{"compound": "amorphous form of In₂O₃", "system": "O atom (bonded to 4 In; 3.99 Å from the defect) (the higher in coupling of 2 such) at interstitial H (charge -1; as a hydroxyl; nearest metals In at 2.4 Å, In at 2.5 Å, In at 2.7 Å, In at 2.9 Å and In at 2.9 Å)", "method": "r2SCAN", "remark": "such values missed their lab check; a learned potential made the glass; it may ionize in a larger cell; metals trap two of the electrons, and in HSE06 such forms are almost never as stable as charge +1; includes a lasting rearrangement of the glass", "quadrupole coupling C_Q of ¹⁷O [MHz]": 3.36, "field-gradient asymmetry η": 0.71}
{"compound": "In-Ga-O in the amorphous phase (In:Ga at. ratio 1:5)", "system": "O atom (bonded to 3 Ga; 2.96 Å from the defect) at interstitial H (charge -1; as a hydroxyl; nearest metals Ga at 2.6 Å, In at 2.7 Å, Ga at 2.8 Å, Ga at 3.1 Å and Ga at 3.2 Å)", "method": "LAK on r2SCAN geometries", "remark": "such values missed their lab check; a learned potential made the glass; metals trap two of the electrons, and in HSE06 such forms are almost never as stable as charge +1; includes a lasting rearrangement of the glass", "quadrupole coupling C_Q of ¹⁷O [MHz]": 5.98}
{"compound": "In-Zn-O in the amorphous phase (In:Zn at. ratio 1:2)", "system": "O atom (bonded to 2 In and 1 Zn; 3.92 Å from the defect) at an O vacancy holding two H (charge +2; as one H on metal and a hydroxyl; the missing O was bonded to 1 In and 3 Zn; nearest metals Zn at 1.7 Å, In at 1.9 Å, Zn at 2.2 Å, Zn at 2.7 Å and In at 3.3 Å)", "method": "r2SCAN", "remark": "such values missed their lab check; a learned potential made the glass", "quadrupole coupling C_Q of ¹⁷O [MHz]": 4.30, "field-gradient asymmetry η": 0.09}
{"compound": "Ga-Zn-O in the amorphous phase (Ga:Zn at. ratio 1:5)", "system": "O atom (bonded to 1 Ga and 2 Zn; 3.76 Å from the defect) at an O vacancy (charge +2; the missing O was bonded to 4 Zn; nearest metals Zn at 1.9 Å, Zn at 2.0 Å, Zn at 2.3 Å, Zn at 2.4 Å and Ga at 2.9 Å)", "method": "r2SCAN", "remark": "such values missed their lab check; a learned potential made the glass", "quadrupole coupling C_Q of ¹⁷O [MHz]": 3.68, "field-gradient asymmetry η": 0.07}
{"compound": "In-Ga-Zn oxide (amorphous, 1:3:2 metal atomic ratio)", "system": "O atom (bonded to 2 Ga and 1 Zn; to 2 Ga and 2 Zn without the defect; 3.93 Å from the defect) at interstitial H (charge -1; as H on metal; nearest metals Ga at 1.6 Å, Zn at 1.8 Å, Ga at 3.1 Å, In at 3.2 Å and Ga at 3.3 Å)", "method": "LAK on r2SCAN geometries", "remark": "such values missed their lab check; a learned potential made the glass; usually not the lowest form at this charge", "quadrupole coupling C_Q of ¹⁷O [MHz]": 4.40}
{"compound": "amorphous In-Zn oxide (In:Zn = 1:5)", "system": "O atom (bonded to 1 In and 3 Zn; to 1 In and 4 Zn without the defect; 2.14 Å from the defect) at an O vacancy (charge +2; the missing O was bonded to 4 Zn; nearest metals Zn at 1.9 Å, Zn at 2.0 Å, Zn at 2.1 Å, Zn at 2.9 Å and Zn at 3.3 Å)", "method": "HSE06 on r2SCAN geometries", "remark": "such values missed their lab check; a learned potential made the glass; the sign means little, as η is near 1", "quadrupole coupling C_Q of ¹⁷O [MHz]": 3.04}
{"compound": "In-Ga-Zn oxide (amorphous, 1:3:6 metal atomic ratio)", "system": "O atom (bonded to 1 Ga and 3 Zn; 1.82 Å from the defect) at an O vacancy with one H 3.7 Å away (charge -1; as H on metal; the missing O was bonded to 1 Ga and 3 Zn; the metals nearest to the vacant site are Ga at 1.3 Å, Ga at 1.7 Å, Zn at 2.3 Å, Zn at 3.3 Å and Zn at 3.4 Å)", "method": "HSE06 on r2SCAN geometries", "remark": "such values missed their lab check; a learned potential made the glass; metals trap two of the electrons, and in HSE06 such forms are almost never as stable as charge +1; the sign means little, as η is near 1", "quadrupole coupling C_Q of ¹⁷O [MHz]": 2.70}
{"compound": "In-Ga-Zn oxide (amorphous, 2:1:3 metal atomic ratio)", "system": "O atom (bonded to 2 In and 1 Zn; to 3 In and 1 Zn without the defect; 1.62 Å from the defect) at interstitial H (charge -1; as a hydroxyl; nearest metals Zn at 2.6 Å, Zn at 2.6 Å, In at 2.6 Å, In at 2.8 Å and In at 2.8 Å)", "method": "r2SCAN", "remark": "such values missed their lab check; a learned potential made the glass; it may ionize in a larger cell; metals trap two of the electrons, and in HSE06 such forms are almost never as stable as charge +1; includes a lasting rearrangement of the glass", "quadrupole coupling C_Q of ¹⁷O [MHz]": 3.51, "field-gradient asymmetry η": 0.32}
{"compound": "amorphous In-Zn oxide (In:Zn = 1:3)", "system": "O atom (bonded to 1 In and 3 Zn; 2.90 Å from the defect) at interstitial H (charge +1; as a hydroxyl; nearest metals Zn at 2.4 Å, Zn at 2.5 Å, Zn at 2.7 Å, In at 2.8 Å and Zn at 3.0 Å)", "method": "r2SCAN", "remark": "such values missed their lab check; a learned potential made the glass", "quadrupole coupling C_Q of ¹⁷O [MHz]": 2.11, "field-gradient asymmetry η": 0.78}
{"compound": "In-Ga-Zn oxide (amorphous, 2:3:1 metal atomic ratio)", "system": "O atom (neighbours Ga at 1.92 Å (which has 4 O), Ga at 1.95 Å (5 O), In at 2.19 Å (6 O), Zn at 2.39 Å (4 O); 2.42 Å from the defect) at interstitial H (charge -1; as H on metal; nearest metals Zn at 1.7 Å, Ga at 2.0 Å, In at 2.2 Å, In at 2.3 Å and Zn at 2.9 Å)", "method": "LAK on r2SCAN geometries", "remark": "such values missed their lab check; a learned potential made the glass; usually not the lowest form at this charge", "quadrupole coupling C_Q of ¹⁷O [MHz]": 4.42, "field-gradient asymmetry η": 0.66}
{"compound": "In-Ga-Zn oxide (amorphous, 1:2:1 metal atomic ratio)", "system": "O atom (bonded to 2 Ga and 1 Zn; 2.69 Å from the defect) at an O vacancy (charge +2; the missing O was bonded to 1 In and 2 Ga; nearest metals Ga at 2.0 Å, In at 2.4 Å, Ga at 3.0 Å, Ga at 3.1 Å and Ga at 3.2 Å)", "method": "HSE06 on r2SCAN geometries", "remark": "such values missed their lab check; a learned potential made the glass", "quadrupole coupling C_Q of ¹⁷O [MHz]": -5.15}
{"compound": "In-Ga-Zn oxide (amorphous, 1:1:4 metal atomic ratio)", "system": "O atom (bonded to 4 Zn; 2.58 Å from the defect) at an O vacancy with one H 3.4 Å away (charge -1; as H on metal; the missing O was bonded to 1 Ga and 2 Zn; the metals nearest to the vacant site are Zn at 1.6 Å, Zn at 1.7 Å, Zn at 2.1 Å, Zn at 2.2 Å and Zn at 3.3 Å)", "method": "r2SCAN", "remark": "such values missed their lab check; a learned potential made the glass; it may ionize in a larger cell; metals trap two of the electrons, and in HSE06 such forms are almost never as stable as charge +1; includes a lasting rearrangement of the glass", "quadrupole coupling C_Q of ¹⁷O [MHz]": -2.56, "field-gradient asymmetry η": 0.52}
{"compound": "In-Ga-Zn oxide (amorphous, 3:2:1 metal atomic ratio)", "system": "O atom (bonded to 2 In and 1 Ga; 2.74 Å from the defect) at interstitial H (charge -1; as a hydroxyl; nearest metals Ga at 2.4 Å, Ga at 2.5 Å, In at 2.6 Å, In at 2.9 Å and Ga at 3.3 Å)", "method": "HSE06 on r2SCAN geometries", "remark": "such values missed their lab check; a learned potential made the glass; metals trap two of the electrons, and in HSE06 such forms are almost never as stable as charge +1", "quadrupole coupling C_Q of ¹⁷O [MHz]": 5.76}
{"compound": "In-Ga-O in the amorphous phase (In:Ga at. ratio 3:1)", "system": "O atom (bonded to 4 In at 2.14 to 2.35 Å), quenched sample no. 5, free of defects", "method": "HSE06 on r2SCAN geometries", "remark": "such values missed their lab check; a learned potential made the glass", "quadrupole coupling C_Q of ¹⁷O [MHz]": 2.21}
{"compound": "amorphous Ga-Zn oxide (Ga:Zn = 1:1)", "system": "O atom (bonded to 1 Ga and 2 Zn; 2.95 Å from the defect) at an O vacancy (charge 0; the missing O was bonded to 1 Ga and 2 Zn; nearest metals Ga at 1.5 Å, Zn at 1.6 Å, Zn at 1.7 Å, Zn at 3.5 Å and Zn at 3.6 Å)", "method": "r2SCAN", "remark": "such values missed their lab check; a learned potential made the glass", "quadrupole coupling C_Q of ¹⁷O [MHz]": 5.39, "field-gradient asymmetry η": 0.68}
{"compound": "a-InGaZnO₄ model prepared by cooling at 3 K/ps", "system": "O atom (bonded to 1 In and 2 Ga at 1.83 to 2.31 Å), quenched sample no. 6, free of defects", "method": "HSE06 on r2SCAN geometries", "remark": "such values missed their lab check; a learned potential made the glass; the sign means little, as η is near 1", "quadrupole coupling C_Q of ¹⁷O [MHz]": -4.33}